Formula & Symmetry & System & Functional & Remark & Result & measured \\
\hline
B2 IrAl & - & ε_biax = -1.5% in the (001) plane & DFT-PBEsol & - & D_calc 13.75 g/cc; mean nearest-neighbour (NN) spacing 2.582 Å; minimum first-shell distance around Ir 2.582 Å; maximum first-shell Ir–neighbour separation r_max 2.582 Å; perpendicular strain ε_⊥ along the (001) normal 2.161 % & unstrained IrAl (Pm-3m): density 13.709 g/cm³ (X-ray) \\
tetragonal Na2 Zn1 & I4/mcm & constrained to the Na2Au lattice & DFT-r2SCAN & - & ρ_0λ along c 8.297 10⁻¹⁶ Ω m² & - \\
orthorhombic Ba1 Sn1 & Cmcm & - & PET-OMAD-S (machine-learned potential) & - & bulk modulus B_0 26 GPa & - \\
tetragonal Pb2 S2 Se1 Sn1 & I4/mmm & ε_biax = +0.75% in the (001) plane & DFT-PBEsol & without LO-TO splitting & highest phonon wavenumber at q = 0 (without LO–TO splitting) 172 cm^-1 & - \\